First-principles data

* In-Zn-O in the amorphous phase (In:Zn at. ratio 2:1), O atom (bonded to 3 In and 1 Zn; 3.22 Å from the defect) at an O vacancy (charge +2; the missing O was bonded to 3 In; nearest metals In at 2.4 Å, In at 2.5 Å, Zn at 2.8 Å, In at 3.2 Å and In at 3.4 Å): LAK on r2SCAN geometries (remark: such values missed their lab check; a learned potential made the glass) ¹⁷O quadrupole coupling constant (C_Q) -1.00 MHz